DFT results

Calculations on NaSe (Cmce) with DFT (LDA) (remark: doubtful: it relaxed to a cell whose proportions differ from the given one's by over 8%) yield a S-wave velocity of the polycrystalline material of 1.863 km/s and a θD^el of 223.3 K.
With DFT-PBEsol, we obtain for ordered CdSe0.125Te0.875 (Pmm2) a S-wave velocity of the polycrystalline material of 1.564 km/s and a θD^el of 162.6 K.
Calculations on USbTe (I4/mmm) with DFT-PBEsol yield a S-wave velocity of the polycrystalline material of 1.958 km/s and a θD^el of 217.8 K.
Calculations on Co3Pt4Cu (P4/mmm) with DFT-r2SCAN yield a S-wave velocity of the polycrystalline material of 2.383 km/s and a θD^el of 334.9 K.
With MACE-MPA-0 (machine-learned potential), we obtain for Ba3SrAu2O (P1) a S-wave velocity of the polycrystalline material of 1.355 km/s and a θD^el of 139.8 K.
Calculations on KRb3Li4Te4 (P-1) with PBEsol+D4 yield a S-wave velocity of the polycrystalline material of 1.763 km/s and a θD^el of 187.7 K.
With DFT-PBEsol, we obtain for HfFe4Al8 (I4/mmm) (at a pressure of 5 GPa) a S-wave velocity of the polycrystalline material of 4.258 km/s and a θD^el of 594.1 K.
With DFT-PBEsol, we obtain for ordered InP0.5As0.5 (P-4m2) a S-wave velocity of the polycrystalline material of 2.364 km/s and a θD^el of 262.5 K.
With MACE-MPA-0 (machine-learned potential), we obtain for FePd2PtNi4 (P2/m) a S-wave velocity of the polycrystalline material of 2.686 km/s and a θD^el of 381.3 K.
Calculations on Mg2Sb2O7 (C2/m) with DFT-r2SCAN yield a S-wave velocity of the polycrystalline material of 3.007 km/s and a θD^el of 419.7 K.
Calculations on Cs3KAg2As2 (Pm) (at the lattice parameters of Cs3KAg2P2) with DFT-r2SCAN yield a S-wave velocity of the polycrystalline material of 1.334 km/s and a θD^el of 138.2 K.
With DFT-PBEsol, we obtain for ZrRhPdAg (Pmmm) (at the lattice parameters of ZrRhPdCu) a S-wave velocity of the polycrystalline material of 3.104 km/s and a θD^el of 421.6 K.
With PET-OMAD-S (machine-learned potential), we obtain for CuPdAu7 (P-31c) a S-wave velocity of the polycrystalline material of 1.222 km/s and a θD^el of 163.6 K.
Calculations on Ga2SiSe (Aem2) with DFT-PBEsol yield a S-wave velocity of the polycrystalline material of 2.718 km/s and a θD^el of 315.3 K.
With PET-OMAD-S (machine-learned potential), we obtain for Zn2SnPbAs2Sb2 (P1) a S-wave velocity of the polycrystalline material of 1.759 km/s and a θD^el of 192.0 K.
With DFT-PBEsol, we obtain for SrNbNO2 (I4/mcm) a S-wave velocity of the polycrystalline material of 4.467 km/s and a θD^el of 630.7 K.